Hf2GaSb3 (P-4m2) by DFT (r2SCAN) → incompressibility 101 GPa
Mg3CoO4 (Pm-3m) by r2SCAN+U → incompressibility 174 GPa
B5 H1 Y1 Zr2 (R3̄m) by DFT (r2SCAN) → incompressibility 189 GPa
trilithium niobate (Pmn2₁) by DFT (r2SCAN) → incompressibility 63 GPa
C4 Mo1 Ta3 W1 (R3m) by DFT (r2SCAN) → incompressibility 327 GPa
ReRuAl2 (P4/nmm) by DFT (r2SCAN) → incompressibility 221 GPa
Ga2 Sc1 (Imma) by DFT-PBE → incompressibility 80 GPa
Si4BiAs5 (P-3m1) by r2SCAN+rVV10 → incompressibility 34 GPa
Eu1 Ga1 Pd1 (Pnma) by DFT (r2SCAN) → incompressibility 74 GPa
Au1 Cl6 Tl1 (F4̄3m) by DFT (r2SCAN) → incompressibility 12 GPa
Cl1 Gd2 Mn2 (P6₃/mmc) by r2SCAN+rVV10 → incompressibility 48 GPa
B2 Rh1 V2 (Cmmm) by DFT (r2SCAN) → incompressibility 273 GPa